{"formula": "Sr₂OsH₆ (110) surface", "sg": "Fm-3m", "case": "d_slab = 5.3 Å", "xc": "DFT-HSE06", "distance between the film's outermost nuclei [Å]": 4.731, "shortest distance between two atoms [Å]": 1.720}
{"formula": "BaMgBiH (100) surface", "sg": "P4/nmm", "case": "d_slab = 4.7 Å", "xc": "DFT-HSE06", "distance between the film's outermost nuclei [Å]": 2.253, "shortest distance between two atoms [Å]": 2.505}
{"formula": "RuH", "sg": "Fm-3m", "case": "(110) surface, 7.0 Å film", "xc": "DFT-r2SCAN", "distance between the film's outermost nuclei [Å]": 5.645, "shortest distance between two atoms [Å]": 1.888}
{"formula": "KCO₂H (100) surface", "sg": "Cmcm", "case": "d_slab = 5.8 Å", "xc": "DFT-r2SCAN", "distance between the film's outermost nuclei [Å]": 5.083, "shortest distance between two atoms [Å]": 1.113}
{"formula": "K₅H₄F (100) surface", "sg": "Immm", "case": "d_slab = 3.9 Å", "xc": "DFT-HSE06", "distance between the film's outermost nuclei [Å]": 1.758, "shortest distance between two atoms [Å]": 2.458}
{"formula": "YbPb (101) surface", "sg": "P4/mmm", "case": "d_slab = 5.5 Å", "xc": "DFT-r2SCAN", "distance between the film's outermost nuclei [Å]": 2.808}
{"formula": "strontium hydride fluoride (100) surface", "sg": "P4/nmm", "case": "d_slab = 14.3 Å", "xc": "DFT-HSE06", "distance between the film's outermost nuclei [Å]": 12.47, "shortest distance between two atoms [Å]": 2.413}
{"formula": "Cs₃H₂F (001) surface", "sg": "Immm", "case": "d_slab = 13.0 Å", "xc": "DFT-HSE06", "distance between the film's outermost nuclei [Å]": 10.84, "shortest distance between two atoms [Å]": 2.922}
{"formula": "Mg6PtAg2", "sg": "P-3m1", "case": "(10-10) surface, 16.2 Å film", "xc": "DFT-r2SCAN", "remark": "doubtful: the cells may differ in a second way, such as a distortion that only some of them made, so their differences needn't come from the stated change", "distance between the film's outermost nuclei [Å]": 14.82}
{"formula": "CsInBiH (11-20) surface", "sg": "P3m1", "case": "d_slab = 7.1 Å", "xc": "DFT-HSE06", "distance between the film's outermost nuclei [Å]": 6.279, "shortest distance between two atoms [Å]": 1.793}
{"formula": "CsAuH₃ (100) surface", "sg": "I4/mmm", "case": "d_slab = 12.5 Å", "xc": "DFT-HSE06", "distance between the film's outermost nuclei [Å]": 12.16, "shortest distance between two atoms [Å]": 1.627}
{"formula": "CaH₂F₄ (010) surface", "sg": "Fddd", "case": "d_slab = 12.6 Å", "xc": "DFT-HSE06", "distance between the film's outermost nuclei [Å]": 11.54, "shortest distance between two atoms [Å]": 1.030}
{"formula": "CsNa₂H₃ (010) surface", "sg": "Immm", "case": "d_slab = 9.5 Å", "xc": "DFT-HSE06", "distance between the film's outermost nuclei [Å]": 7.226, "shortest distance between two atoms [Å]": 2.167}
{"formula": "Rb₂MgHF₃ (100) surface", "sg": "Immm", "case": "d_slab = 6.1 Å", "xc": "DFT-HSE06", "distance between the film's outermost nuclei [Å]": 4.106, "shortest distance between two atoms [Å]": 1.898}
{"formula": "Ba₂OsH₆ (111) surface", "sg": "Fm-3m", "case": "d_slab = 18.4 Å", "xc": "DFT-HSE06", "distance between the film's outermost nuclei [Å]": 16.14, "shortest distance between two atoms [Å]": 1.736}
{"formula": "SrHSBr (11-20) surface", "sg": "P6₃mc", "case": "d_slab = 9.3 Å", "xc": "DFT-r2SCAN", "distance between the film's outermost nuclei [Å]": 7.531, "shortest distance between two atoms [Å]": 1.342}
{"formula": "HfTeH₂ (11-20) surface", "sg": "R3m", "case": "d_slab = 5.3 Å", "xc": "DFT-HSE06", "distance between the film's outermost nuclei [Å]": 4.661, "shortest distance between two atoms [Å]": 1.884}
{"formula": "TlHF₂ (100) surface", "sg": "I4/mcm", "case": "d_slab = 14.6 Å", "xc": "DFT-HSE06", "distance between the film's outermost nuclei [Å]": 13.08, "shortest distance between two atoms [Å]": 1.022}
{"formula": "AcHO₂ (100) surface", "sg": "P2₁", "case": "d_slab = 8.5 Å", "xc": "DFT-HSE06", "distance between the film's outermost nuclei [Å]": 8.350, "shortest distance between two atoms [Å]": 0.959}
{"formula": "YbPt₃ (111) surface", "sg": "Pm-3m", "case": "d_slab = 7.0 Å", "xc": "DFT-r2SCAN", "distance between the film's outermost nuclei [Å]": 5.218}
{"formula": "ScBi₃O₆ (010) surface", "sg": "P2₁/c", "case": "d_slab = 12.3 Å", "xc": "DFT-HSE06", "remark": "doubtful: the cell may not be fully relaxed", "distance between the film's outermost nuclei [Å]": 11.01, "shortest distance between two atoms [Å]": 1.973}
{"formula": "CsH₂N (110) surface", "sg": "P2₁/m", "case": "d_slab = 9.6 Å", "xc": "DFT-HSE06", "distance between the film's outermost nuclei [Å]": 8.631, "shortest distance between two atoms [Å]": 1.022}
{"formula": "CsHO (100) surface", "sg": "Pnma", "case": "d_slab = 4.4 Å", "xc": "DFT-HSE06", "distance between the film's outermost nuclei [Å]": 4.148, "shortest distance between two atoms [Å]": 0.958}
{"formula": "PtAu4Ag", "sg": "Cmc21", "case": "(010) surface, 14.8 Å film", "xc": "DFT-r2SCAN", "remark": "doubtful: the cells may differ in a second way, such as a distortion that only some of them made, so their differences needn't come from the stated change", "distance between the film's outermost nuclei [Å]": 13.54}
{"formula": "SrBeAsH (11-20) surface", "sg": "P3m1", "case": "d_slab = 9.9 Å", "xc": "DFT-HSE06", "distance between the film's outermost nuclei [Å]": 9.926, "shortest distance between two atoms [Å]": 1.423}
{"formula": "potassium hydrogen sulfide (100) surface", "sg": "Cmcm", "case": "d_slab = 4.6 Å", "xc": "DFT-HSE06", "distance between the film's outermost nuclei [Å]": 4.403, "shortest distance between two atoms [Å]": 1.336}
{"formula": "YbAu₂ (110) surface", "sg": "I4/mmm", "case": "d_slab = 10.3 Å", "xc": "DFT-r2SCAN", "distance between the film's outermost nuclei [Å]": 7.974}
{"formula": "Rb₂HOCl (010) surface", "sg": "P2₁/m", "case": "d_slab = 4.4 Å", "xc": "DFT-HSE06", "distance between the film's outermost nuclei [Å]": 3.563, "shortest distance between two atoms [Å]": 0.960}
{"formula": "NaCaCoH₆ (110) surface", "sg": "F-43m", "case": "d_slab = 4.9 Å", "xc": "DFT-HSE06", "distance between the film's outermost nuclei [Å]": 4.348, "shortest distance between two atoms [Å]": 1.526}
{"formula": "K₂HfH₆ (10-10) surface", "sg": "P-62m", "case": "d_slab = 10.9 Å", "xc": "DFT-HSE06", "distance between the film's outermost nuclei [Å]": 8.866, "shortest distance between two atoms [Å]": 1.939}
{"formula": "tetragonal sodium aluminum hydride (101) surface", "case": "d_slab = 9.0 Å", "xc": "DFT-HSE06", "distance between the film's outermost nuclei [Å]": 8.097, "shortest distance between two atoms [Å]": 1.618}
{"formula": "calcium nitride hydride (001) surface", "sg": "Fd-3m", "case": "d_slab = 12.5 Å", "xc": "DFT-HSE06", "distance between the film's outermost nuclei [Å]": 10.18, "shortest distance between two atoms [Å]": 2.317}